DFT results

Compound; Symmetry; System; Theory; Remark; Result; expt.
Cu3Al2 (10-11) surface; R-3m, No. 166; d_slab = 9.3 Å; PET-MAD-S 1.6 (machine-learned potential); -; surface energy γ 1.42 J m⁻²; -
Mo2SeTe3; P2/m, No. 10; P at the Se position (P_Se), substituted fraction x = 1/4; r²SCAN; doubtful: the moment doesn't fit the electron count, so bands are partly filled on this k-mesh; "total spin moment m_s of the cell 0.555 Bohr magnetons; largest local spin magnetic moment μ_spin 0.095 Bohr magnetons"; -
FePd5; Cmmm, No. 65; -; MEAM (force field); -; mean atomic volume 14.4 A^3/atom; -
Hf6PdCu; C2/m; -; r²SCAN; -; DOS within ~0.4 eV of E_F 0.857 states/eV per atom; -
CuSiO3; Pmma, No. 51; -; DD-RSH-CAM; not the ground state; "calculated occupied-unoccupied gap 6.948 eV; largest local spin magnetic moment μ_spin 0.885 Bohr magnetons"; -
Ga2AlNAs2; Cm; (010) surface, 3.7 Å film; HISS; -; conduction band minimum below the vacuum level 3.16 eV; -
ZnTe (1 0 0) surface; P42/mnm, No. 136; d_slab = 11.1 Å; HSE; -; calculated band gap 2.56 eV; bulk ZnTe (sphalerite, F-43m): band gap 2.25 eV (at Γ)
MgCdHg3S5; R3m, No. 160; -; r²SCAN; -; mean atomic volume 25.2 A^3/atom; -
ScAgSe2; P212121; -; HSE; -; calculated band gap 1.73 eV; -
YZn2Ga; P63/mmc; (10-10) surface, 3.7 Å film; r²SCAN; -; work function Φ 3.36 eV; -
InAlO3; -; (100) film, about 10 Å thick (on the ordered crystal's own axes), with S for the outermost O; GGA-PBEsol; -; "mean nearest-neighbour distance 1.970 Å; thickness excluding van der Waals radii 11.00 Å; separation between a replacement atom and the closest atom in the rest of the thin film 2.359 Å"; -
Ba2Sc2O5; P4/mmm, No. 123; Y at the Ba position (Y_Ba) (8-fold site), substituted fraction x = 1/8; AM05; doubtful; "total spin moment m_s of the cell 0.181 Bohr magnetons; largest local spin magnetic moment μ_spin 0.008 Bohr magnetons"; -
Au4SnSiSb2; Imma, No. 74; -; r²SCAN; -; calculated band gap 0.00 eV; -
LaYTl2S4; P2/m, No. 10; Cl at the S position (Cl_S) (next to 2 La, 3 Tl and 1 Y), substituted fraction x = 1/16; r²SCAN; -; "calculated widest DOS gap near the Fermi level E_F 1.989 eV; calculated occupied-unoccupied gap 0.000 eV"; -
La3NiAl5; P31m, No. 157; Sn at the Al position (Sn_Al) (9-fold site), substituted fraction x = 1/15; BEEF-vdW; -; DOS within ~0.4 eV of E_F 0.682 states/eV per atom; -
Cs2Rb2HgBi2 (11-20) surface; R-3m, No. 166; d_slab = 15.9 Å; r²SCAN; -; calculated smallest direct gap 0.581 eV; -
SrCaO4; C2/m; (010) surface, 4.7 Å film; HSE; -; conduction band minimum below the vacuum level 0.84 eV; -
Lu2Sn2O7; Fd-3m; Sr substituting for Lu, 1 in 8; r²SCAN; doubtful: the moment doesn't fit the electron count, so bands are partly filled on this k-mesh; "total spin moment m_s of the cell 0.693 Bohr magnetons; largest local spin magnetic moment μ_spin 0.042 Bohr magnetons"; -
MgBe3Cd2Se6; P1, No. 1; -; HSE; -; "density ρ 4.728 g/cm³; mean nearest-neighbour distance 2.326 Å; unit cell dimension a 6.857 Å; lattice parameter b 6.866 Å; c 6.871 Å; average distance between Be and its 4 nearest neighbours 2.275 Å"; -
Pb3Se2S; Cmcm, No. 63; -; SOGGA; -; mean atomic volume 27.4 A^3/atom; -
6H-BaFeO3; P63/mmc; Na substituting for Ba (site 2 of 2), 1 in 6; r2SCAN+rVV10; doubtful: it includes the strain energy of another functional's geometry; ΔE_sub 4.29 eV; -
Y6In2N; Fm-3m, No. 225; -; rMS-RPBEl; doubtful; DOS within ~0.4 eV of E_F 0.740 states/eV per atom; -
Nb3MoCN2 (1 0 0) surface; Immm, No. 71; d_slab = 4.4 Å; GGA-PBEsol; -; work function Φ 3.49 eV; -
BeCdSe2 (1 0 0) surface; Pmn21, No. 31; d_slab = 9.7 Å; mTASK; -; conduction band minimum below the vacuum level 2.54 eV; -
BaZrO3; Imma, No. 74; Sc at the Zr position (Sc_Zr), substituted fraction x = 1/8; GGA-PBEsol; doubtful: the moment doesn't fit the electron count, so bands are partly filled on this k-mesh; "total spin moment m_s of the cell 0.743 Bohr magnetons; largest local spin magnetic moment μ_spin 0.064 Bohr magnetons"; -
Ga6PAs5 (0 1 0) surface; Cm, No. 8; d_slab = 11.9 Å; HSE06@PBE; -; IP 5.30 eV; -
Cu5Ge; C2/m; (100) surface, 11.4 Å film; HSE12s; -; calculated band gap 0.00 eV; -
Nb2Co3Al; P63/mmc, No. 194; -; LDA; -; DOS within ~0.4 eV of E_F 1.306 states/eV per atom; -
ScNbC2; P63/mmc; (11-20) surface, 8.0 Å film; HSE03; doubtful: it includes the strain energy of another functional's geometry; surface energy γ 2.74 J m⁻²; -
Ag2CdGeSe2Te2; Fmm2, No. 42; -; GGA-PBEsol; -; K_0 51 GPa; -
Hf5Ru4Co (1 0 1) surface; P4/mmm, No. 123; d_slab = 12.5 Å; LDA; doubtful: it includes the strain energy of another functional's geometry; surface energy γ 2.94 J m⁻²; -
orthorhombic FeSi2; -; -; BEEF-vdW; doubtful: it includes the strain energy of another functional's geometry; formation energy per atom -0.38 eV per atom; formation enthalpy -81.6 kJ/mol, or -0.282 eV/atom (298 K)